DFT results

| compound | symmetry | case | functional | result | experiment |
|---|---|---|---|---|---|
| MgZnO2 | R-3m | neutral O vacancy (next to 6 Mg), 32-atom cell | HSE06@PBE | computed width of the largest electronic gap close to E$_F$ 1.772 eV; computed energy of the lowest unoccupied state relative to the highest occupied state 1.174 eV | Mg0.5Zn0.5O (alloy): band gap 4.5 eV (film) |
| CrTe | Fm-3m | (001) surface, 17.2 Å film | r²SCAN+rVV10 | electron work function 4.30 eV | - |
| cubic TiHfSr$_2$O$_6$ | Fm$\bar{3}$m, #225 | - | PBEsol | ε(0) 129.8 | SrHf0.5Ti0.5O3 (alloy): static permittivity 62.8 (epitaxial film, grown at 750 °C) |
| tetragonal TaHfB$_2$ | P4/mmm, #123 | - | LDA | near-Fermi-level density of states (DOS, window half-width ≈ 0.2 eV) 0.317 states/eV per atom; average Fermi velocity 7.724 10⁵ m/s | - |